Computed values

## Hf2NbWC3 [P-1]
r²SCAN results
average distance d$_{avg}$ from Nb to the 4 nearest atoms: 2.177 Å

## FeNb2O6 [C2/m]
HSE06 results
average distance d$_{avg}$ from Nb to the 4 nearest atoms: 1.891 Å